Computed values

Q: What does PET-OMat-S (machine-learned potential) give for rhombohedral ordered SnSe0.2Te0.8 [R-3m, #166]?
A: The C44 is 37.17 GPa.

Q: What does SevenNet-l3i5+D3(BJ) (machine-learned potential) give for rhombohedral ZnGeN2 (zinc germanium dinitride) [R3m, #160]?
A: The C44 is 66.19 GPa, the ν_VRH is 0.312, the polycrystalline longitudinal sound velocity is 6.699 km s⁻¹, the polycrystalline transverse sound velocity is 3.503 km s⁻¹ and the θD^el is 514.7 K.

Task: estimate the PET-MAD-S 1.6+D3(BJ) (machine-learned potential) result for rhombohedral InSbSeTe2 [R3m, #160].
Answer: C44 6.51 GPa and ν_VRH 0.406

Q: What does SevenNet-0 (machine-learned potential) give for trigonal MgZnSSe [P3m1, #156]?
A: The C44 is 18.72 GPa, the ν_VRH is 0.326, the polycrystalline longitudinal sound velocity is 4.795 km s⁻¹, the polycrystalline transverse sound velocity is 2.436 km s⁻¹ and the θD^el is 284.4 K.

Q: What does AM05 give for tetragonal In4GaPAs4 [I-4m2, #119] (remark: doubtful)?
A: The C44 is 38.45 GPa, the ν_VRH is 0.285, the calculated Vickers hardness (empirical relation) is 4.416 GPa, the polycrystalline longitudinal sound velocity is 4.297 km s⁻¹, the polycrystalline transverse sound velocity is 2.358 km s⁻¹ and the θD^el is 260.4 K.

Task: estimate the PBEsol result for ScAlIn2O6 [R3].
Answer: C44 84.30 GPa, highest Γ-point phonon frequency of the simulation cell 653.5 cm-1, mixing energy relative to ScAl3O6 and ScIn3O6 in the R3 structure 16.31 meV atom⁻¹, ν_VRH 0.295, polycrystalline longitudinal sound velocity 7.093 km s⁻¹ and polycrystalline transverse sound velocity 3.823 km s⁻¹

Q: What does PET-OMat-S (machine-learned potential) give for PtPdSi [F-43m]?
A: The C44 is 43.14 GPa, the ν_VRH is 0.406, the polycrystalline longitudinal sound velocity is 4.335 km s⁻¹, the polycrystalline transverse sound velocity is 1.726 km s⁻¹ and the θD^el is 232.6 K.

Q: What does MACE-MPA-0 (machine-learned potential) give for ScZnAlO4 [R3m]?
A: The C44 is 58.71 GPa.

Task: estimate the PET-MAD-S 1.6 (machine-learned potential) result for HfTiC2 [P4/mmm].
Answer: C44 160.0 GPa, ν_VRH 0.186, polycrystalline longitudinal sound velocity 7.093 km s⁻¹, polycrystalline transverse sound velocity 4.406 km s⁻¹ and θD^el 641.9 K

Task: estimate the MACE-MPA-0 (machine-learned potential) result for trigonal Al3AsSb2 [P3m1, #156].
Answer: C44 23.37 GPa

Q: What does MACE-MPA-0 (machine-learned potential) give for hexagonal ordered Ta0.5Nb0.5P [P-6m2, #187]?
A: The C44 is 142.6 GPa, the ν_VRH is 0.254, the polycrystalline longitudinal sound velocity is 6.080 km s⁻¹, the polycrystalline transverse sound velocity is 3.491 km s⁻¹ and the θD^el is 463.2 K.

Q: What does SevenNet-l3i5+D3(BJ) (machine-learned potential) give for hexagonal ordered InTe0.5Se0.5 [P6_3mc, #186]?
A: The C44 is 7.12 GPa and the ν_VRH is 0.340.

Q: What does PET-OMat-S (machine-learned potential) give for rhombohedral Bi3Ni3S8 [R-3m, #166]?
A: The C44 is 21.91 GPa and the highest Γ-point phonon frequency of the simulation cell is 320.8 cm-1.

Q: What does PET-OMAD-S (machine-learned potential) give for tetragonal Hf2Si2SeS [P4mm, #99]?
A: The C44 is 83.95 GPa, the ν_VRH is 0.242, the polycrystalline longitudinal sound velocity is 5.224 km s⁻¹, the polycrystalline transverse sound velocity is 3.049 km s⁻¹ and the θD^el is 392.1 K.

Q: What does SevenNet-0 (machine-learned potential) give for tetragonal NaYBi [I4/mmm, #139]?
A: The C44 is 3.71 GPa.

Task: estimate the PET-MAD-S 1.6 (machine-learned potential) result for tetragonal YScInN3 [I4mm, #107].
Answer: C44 121.6 GPa, ν_VRH 0.238, polycrystalline longitudinal sound velocity 7.235 km s⁻¹, polycrystalline transverse sound velocity 4.241 km s⁻¹ and θD^el 595.9 K